| compound | symmetry | system | functional | remark | result | measured |
|---|---|---|---|---|---|---|
| tetragonal YB2C2 | P4/mbm, tetragonal | at the lattice parameters of LaB2C2 | optB88-vdW | - | D(E) averaged from about 0.2 eV below to about 0.2 eV above EF 0.212 states/eV per atom | - |
| tetragonal PdAuAgIn | I-4m2, tetragonal | -3.6% equibiaxial strain in (100) | r²SCAN | - | D(E) averaged from about 0.2 eV below to about 0.2 eV above EF 0.329 states/eV per atom; Fermi velocity averaged over the Fermi surface 10.88 10⁵ m/s; strain energy 17.82 meV/atom; average in-plane stress (tensile positive) -5.380 GPa | - |
| tetragonal Nb2MoNi | P4/mmm, tetragonal | - | SCAN | - | D(E) averaged from about 0.2 eV below to about 0.2 eV above EF 0.919 states/eV per atom; Fermi velocity averaged over the Fermi surface 3.343 10⁵ m/s | - |
| YHfGa6 | P4/mmm | - | MS2 | doubtful | D(E) averaged from about 0.2 eV below to about 0.2 eV above EF 0.261 states/eV per atom | - |
| Co2C | Pnnm | - | r²SCAN | - | D(E) averaged from about 0.2 eV below to about 0.2 eV above EF 0.889 states/eV per atom; Drude ħω_p (rms average over x, y and z) 3.698 eV; product of resistivity and electron mean free path, averaged over directions 9.470 10⁻¹⁶ Ω m² | - |
| hexagonal MnCuGa | P6_3/mmc, hexagonal | - | WC | - | D(E) averaged from about 0.2 eV below to about 0.2 eV above EF 0.631 states/eV per atom; electron spin polarization in an energy window around EF -36.89 %; largest single-site spin moment (m_max) 3.125 μ_B | - |
| tetragonal Zn4Cu2Ga | I4/mmm, tetragonal | - | LDA | - | D(E) averaged from about 0.2 eV below to about 0.2 eV above EF 0.265 states/eV per atom | - |
| orthorhombic Co4HfNbSi4 | Cmmm, orthorhombic | uniaxial strain ε = +0.8% along [100] | HSE12s | - | D(E) averaged from about 0.2 eV below to about 0.2 eV above EF 0.301 states/eV per atom; strain energy 1.007 meV/atom; uniaxial stress σ (positive in tension) 3.078 GPa | - |
| AlCu | Cm | - | HSE12s+SOC | - | D(E) averaged from about 0.2 eV below to about 0.2 eV above EF 0.182 states/eV per atom | - |
| CaAg2In | Fm-3m | - | HSE06 | - | D(E) averaged from about 0.2 eV below to about 0.2 eV above EF 0.347 states/eV per atom; Fermi velocity averaged over the Fermi surface 9.815 10⁵ m/s | - |
| tetragonal PbGe9 | I-4m2, tetragonal | - | HSE06 | - | D(E) averaged from about 0.2 eV below to about 0.2 eV above EF 0.013 states/eV per atom | - |
| Ni3AuSn2 | P6/mmm | - | N12 | - | D(E) averaged from about 0.2 eV below to about 0.2 eV above EF 0.549 states/eV per atom | - |
| orthorhombic Nb2PtPd3 | Pmm2, orthorhombic | - | BLYP | - | D(E) averaged from about 0.2 eV below to about 0.2 eV above EF 0.675 states/eV per atom | - |
| trigonal PdAu2InSb | P3m1, trigonal | at the lattice parameters of PdNi2InSb | r²SCAN | - | D(E) averaged from about 0.2 eV below to about 0.2 eV above EF 0.252 states/eV per atom | - |
| InAl3N3As | P3m1 | - | r²SCAN+D3(BJ) | - | D(E) averaged from about 0.2 eV below to about 0.2 eV above EF 0.095 states/eV per atom | - |
| tetragonal TiPtAl2 | P4/mmm, tetragonal | - | r²SCAN+SOC | - | D(E) averaged from about 0.2 eV below to about 0.2 eV above EF 0.481 states/eV per atom | - |
| hexagonal Ni2GaSb | P-6m2, hexagonal | - | TM | - | D(E) averaged from about 0.2 eV below to about 0.2 eV above EF 0.513 states/eV per atom; Fermi velocity averaged over the Fermi surface 6.540 10⁵ m/s | - |
| RhMn | Pm-3m | - | r²SCAN | - | D(E) averaged from about 0.2 eV below to about 0.2 eV above EF 0.816 states/eV per atom; Fermi velocity averaged over the Fermi surface 4.077 10⁵ m/s; electron spin polarization in an energy window around EF 68.17 %; largest single-site spin moment (m_max) 3.763 μ_B | RhMn (tetragonal CuAu (L1_0) type, P4/mmm): ordered moment 2.3 μB (for Mn, 77 K, neutron diffraction) |
| trigonal BaSrPt2Ga2 | P-3m1, trigonal | - | r²SCAN+SOC | - | D(E) averaged from about 0.2 eV below to about 0.2 eV above EF 0.556 states/eV per atom | - |
| Mg2YZn3 | P4/mmm | - | PBEsol | doubtful | D(E) averaged from about 0.2 eV below to about 0.2 eV above EF 0.486 states/eV per atom | - |
| rhombohedral Au3Cu2Sn | R32, rhombohedral | - | r²SCAN+SOC | - | D(E) averaged from about 0.2 eV below to about 0.2 eV above EF 0.360 states/eV per atom | - |
| tetragonal Ti3RuZn4 | P4/mmm, tetragonal | - | HSEsol | - | D(E) averaged from about 0.2 eV below to about 0.2 eV above EF 0.598 states/eV per atom | - |
| tetragonal LaAgTe | P4/nmm, tetragonal | - | HISS | - | D(E) averaged from about 0.2 eV below to about 0.2 eV above EF 0.209 states/eV per atom | - |
| orthorhombic Ru2Cu2Zn3Cd | Fmmm, orthorhombic | -1% equibiaxial strain in (001) | PBEsol | - | D(E) averaged from about 0.2 eV below to about 0.2 eV above EF 0.406 states/eV per atom; strain energy 2.338 meV/atom; average in-plane stress (tensile positive) -2.960 GPa | - |